First-principles data

Crystal	Symmetry	Case	Method	Lowest zone-center optical phonon frequency (negative if imaginary) [cm-1]
orthorhombic ordered Ga0.75In0.25As0.5Sb0.5	No. 25	-	PET-OMAD-S (machine-learned potential)	42.49
tetragonal Pt2Si	-	ε_biax = +2.4% in the (100) plane, all other strains zero	DFT (r2SCAN)	117.1